Computed values

According to RPBE, the Σ41 (338)[1-10] symmetric tilt grain boundary in bcc Ta (remark: the same calculation in r2SCAN missed its lab check; may depend on the cell's size) has a GBE (grain boundary energy) of 1.088 J/m2.
At the RPBE level, the Σ65 (970)[001] symmetric tilt grain boundary in bcc Mo (remark: the same calculation in r2SCAN missed its lab check) shows a GBE (grain boundary energy) of 1.378 J/m2.
According to PBEsol, the asymmetric 85° grain boundary (1 -1 0 1)/(-5 6 -1 -7) in hcp Ru (remark: not checked against measurements) has a grain boundary energy (γ_gb) of 1.96 J/m2.
According to r2SCAN, the asymmetric 48.2° grain boundary (5 -7 1)/(-1 -1 1) (Σ15) in bcc W (remark: not checked against measurements) has a grain boundary energy (γ_gb) of 2.8 J/m2.
According to RPBE, the (121) TB in C54 TiSi2 (taking a as the shortest and c as the longest cell axis) (remark: not checked against measurements) has a GBE (grain boundary energy) of 1.129 J/m2.
According to PBEsol, the Σ99 (557)[1-10] symmetric tilt grain boundary in rock-salt MgO (remark: not checked against measurements) has a GBE (grain boundary energy) of 2.230 J/m2.
At the RPBE level, the Σ33 (554)[1-10] symmetric tilt grain boundary in fcc Al (remark: the same calculation in r2SCAN missed its lab check) shows a GBE (grain boundary energy) of 0.341 J/m2.
At the RPBE level, the Σ41 (910)[001] symmetric tilt grain boundary in fcc Ir (remark: the same calculation in r2SCAN missed its lab check) shows a GBE (grain boundary energy) of 1.668 J/m2.
At the PBEsol level, the Σ9 (114)[1-10] symmetric tilt grain boundary in CsCl-type NiAl (remark: not checked against measurements) shows a GBE (grain boundary energy) of 1.042 J/m2.
At the RPBE level, the asymmetric Σ3 [1-10] tilt boundary joining the (110) and (114) planes of two body-centred cubic iron grains (remark: the same calculation in r2SCAN missed its lab check; a lower structure may exist) shows a GBE (grain boundary energy) of 1.421 J/m2.
According to PBEsol, the Σ73 (830)[001] symmetric tilt grain boundary in fcc Rh (remark: the same calculation in r2SCAN missed its lab check) has a GBE (grain boundary energy) of 1.784 J/m2.
According to r2SCAN, the Σ51 (117)[1-10] symmetric tilt grain boundary in fcc Ag (remark: this method missed its lab check) has a grain boundary energy (γ_gb) of 0.443 J/m2 and an interfacial excess volume per unit area of 0.30 Å.